When bis(cyclopentadienyl)cobalt adsorbed on amorphous Si3N4 with 4.3 NH2 and 4.3 NH per nm² (1.16 nm² cell) is calculated with transition-state theory on HSE06-D3(BJ)//r2SCAN+rVV10 (remark: not checked against measurements; one patch of a glass that a learned potential made; the slab has a lower form), the Arrhenius activation energy of molecular desorption at 250 °C is 0.67 eV, the log10 of the molecular desorption rate constant in s⁻¹ at 150 °C is 8.8, the log10 of the molecular desorption rate constant in s⁻¹ at 250 °C is 10.4, the log10 of the molecular desorption rate constant in s⁻¹ at 350 °C is 11.4 and the log10 of the molecular desorption rate constant in s⁻¹ at 450 °C is 12.1.
We ran transition-state theory on rev-vdW-DF2//r2SCAN+rVV10 on diethyl disulfide adsorbed on bare Ru(0001) (1.01 nm² cell) (remark: this method missed its lab check on desorption) and found that its Arrhenius activation energy of molecular desorption at 250 °C is 0.63 eV, its log10 of the molecular desorption rate constant in s⁻¹ at 150 °C is 9.2, its log10 of the molecular desorption rate constant in s⁻¹ at 250 °C is 10.7, its log10 of the molecular desorption rate constant in s⁻¹ at 350 °C is 11.6 and its log10 of the molecular desorption rate constant in s⁻¹ at 450 °C is 12.3.